First-principles data

| formula | symmetry | case | method | result | lab value |
|---|---|---|---|---|---|
| HP-clinoenstatite MgSiO₃ | - | - | r²SCAN+U | ρ 3.30 g/cm3 | MgSiO3 (enstatite, orthorhombic, Pbca): density = 3.2 g/cm³ |
| (112̄0) trigonal MoNiP₈ surface | P3̄1c | non-spin-polarized | r²SCAN | work function Φ 4.84 eV | - |
| (131) orthorhombic Zr₂Al₃ surface | Fdd2 | - | r²SCAN+rVV10 | surface energy per unit area 2.12 J/m^2 | - |
| orthorhombic YAlSiO₅ | Pbam | - | G0W0 with the Bethe-Salpeter equation (from r²SCAN) | calculated optical energy gap from BSE on top of G0W0 6.98 eV; lowest direct excitonic transition energy from G₀W₀ and the Bethe–Salpeter equation 7.00 eV; calculated exciton binding energy included in the optical gap 0.57 eV | - |
| BiGeTe3 | R-3 | - | r²SCAN | shear elastic modulus 10 GPa; modulus of elasticity in tension 25 GPa | - |
| tetragonal RhPt₄ | I4/m | - | r²SCAN | compression modulus 260 GPa | - |
| trigonal Ti₂WO₆ | P3̄1m | - | r²SCAN+U+rVV10 | shear elastic modulus 117 GPa; modulus of elasticity in tension 303 GPa | - |
| Mg3Ta4O12F2 | R-3m | - | r²SCAN | ρ 6.37 g/cm3; energy relative to competing phases 191 meV atom⁻¹; cohesive energy (E_coh) 6.52 eV per atom | - |